Computed values

formula & symmetry & theory & ideal switching field [MV/cm] \\
\hline
trigonal ordered Mg0.2Zn0.8Se & #156 & a switching path (energies and Berry phases in r²SCAN) & 62.3 \\
hexagonal ScGaO3 & #185 & a switching path (energies and Berry phases in r²SCAN+rVV10) & 7.6 \\